DFT results

Compound & Space group & Case & Theory & Theoretical smallest direct gap [eV] \\
\hline
HfGeO$_4$ (hafnium germanate) & No. 65 & -2.4% biaxial strain in the (010) plane, other dimensions held & HSE06@PBE & 3.809 \\